Calculated properties

6H-BaRuO3 (space group No. 194) | r²SCAN | Ba root mean square displacement (1D RMSD) at 298 K: 0.082 Å | Ru root mean square displacement (1D RMSD) at 298 K: 0.056 Å | O root mean square displacement (1D RMSD) at 298 K: 0.097 Å
trigonal K3Sc(PO4)2 (space group No. 147) | r²SCAN | maximum phonon frequency: 1182 cm⁻¹ | frequency of the uppermost LO branch as q → 0: 1182 cm⁻¹
YbBO3 (space group R-3c), at 300 K | r²SCAN | phonon thermal conductivity: 5.8 W m⁻¹ K⁻¹ | kL (no isotope scattering): 6.0 W m⁻¹ K⁻¹ | lattice thermal conductivity at a grain size of 100 nm: 3.9 W m⁻¹ K⁻¹ | lattice heat diffusivity: 2.4 mm²/s | constant-volume volumetric heat capacity ρc_v: 2.40 MJ/(m³ K) | heat-capacity-weighted anharmonic phonon linewidth as a percentage of frequency: 2.0
tetragonal Mg2IrAg2 (space group No. 139) | PBEsol with spin–orbit coupling | critical temperature for superconductivity with Coulomb parameter μ* = 0.10: 0.00 K | critical temperature for superconductivity with Coulomb parameter μ* = 0.16: 0.00 K
CrSiF6 (space group P-1) | r²SCAN+U | maximum phonon frequency: 894 cm⁻¹ | frequency of the uppermost LO branch as q → 0: 894 cm⁻¹ | ⟨ωph⟩: 367 cm⁻¹ | Debye temperature θD from the average phonon frequency: 705 K | widest gap in the phonon density of states: 47 cm⁻¹ | vibrational zero-point energy: 68.3 meV atom⁻¹
tetragonal Y2CuO4 (space group No. 139) | r²SCAN (remark: has imaginary modes) | lowest phonon frequency ω_min (imaginary shown as negative): -161 cm⁻¹ | maximum phonon frequency: 657 cm⁻¹ | frequency of the uppermost LO branch as q → 0: 657 cm⁻¹
monoclinic Ag3SbSe2S2 (space group No. 5) | r²SCAN with spin–orbit coupling (remark: The undoped crystal's own electrons and holes change the coefficient by 10 μV/K or more up to 10¹⁸ per cm³ at 600 K and up to 10¹⁹ at 900 K, and the second set's often at heavier doping and lower temperature too. Those values, of which some even have their sign reversed, hang on the gap, and on giving electrons and holes the same relaxation time. r2SCAN usually makes a gap too narrow. HSE06 gives these bands a gap of 1.07 eV) | S_undoped(300 K) with DOS scattering: -864 μV K⁻¹ | S_undoped(600 K) with DOS scattering: -467 μV K⁻¹ | S_undoped(900 K) with DOS scattering: -311 μV K⁻¹
MgS (space group R3m) | r²SCAN (remark: signs depend on the cell's orientation) | ionic contribution to the Pockels coefficient r33: 1.29 pm/V | ionic contribution to the Pockels coefficient r13: -0.49 pm/V | ionic contribution to the Pockels coefficient r51: -0.42 pm/V | ionic contribution to the Pockels coefficient r22: 0.12 pm/V
monoclinic Ba4Bi2O (space group No. 11), electron transport | HSE06 with spin–orbit coupling | maximum power factor per unit relaxation time (PF/τ) at 300 K: 2.7 ×10¹⁰ W/(m K² s) | maximum power factor per unit relaxation time (PF/τ) at 600 K: 7.6 ×10¹⁰ W/(m K² s) | maximum power factor per unit relaxation time (PF/τ) at 900 K: 12 ×10¹⁰ W/(m K² s)
BaHf2O5 (space group C2/m) | r²SCAN | square root of the a-axis mean-square displacement of O at 298 K: 0.098 Å | O rms displacement from equilibrium along b, ⟨u_b²⟩^(1/2), at 298 K: 0.087 Å | O c-axis RMS displacement at 298 K: 0.093 Å
monoclinic AgSnO(AsO4) (space group No. 15) | r²SCAN | average longitudinal optical (LO) phonon energy: 50 meV
monoclinic PbCu(SO4)(OH)2 (space group No. 11) | r²SCAN+rVV10 | Pb phonon band center: 69 cm⁻¹ | Cu phonon band center: 212 cm⁻¹ | H phonon band center: 1673 cm⁻¹ | S phonon band center: 663 cm⁻¹ | O phonon band center: 476 cm⁻¹